Task: estimate the vdW-DF3-opt2 result for Nb3TaAs2P2 in C2.
Answer: DOS within ~0.4 eV of EF 0.262 states/eV per atom

Task: estimate the PBEsol result for the neutral point defect Pd(Bi) in Bi2AgPd9 in P4/mmm (24 atoms per supercell).
Answer: DOS within ~0.4 eV of EF 0.885 states/eV per atom